First-principles data

formula, space group, theory, result
orthorhombic RaSbO2At, Cmcm, r2SCAN+rVV10, electric field gradient Vzz at O 6.71 ×10²¹ V/m²; O-site field-gradient asymmetry parameter 0.69; abs(CQ) for O 4.15 MHz; max. NQR freq. (O) 1.16 MHz; electric field gradient Vzz at At 25.7 ×10²¹ V/m²; At-site field-gradient asymmetry parameter 0.17
rhombohedral SrMo6Te8, R-3, r2SCAN+rVV10, C_abs/V of a small sphere in water (400–700 nm) 6.3 μm²/μm³; C_abs/V of a small sphere in water (700–1350 nm) 2.8 μm²/μm³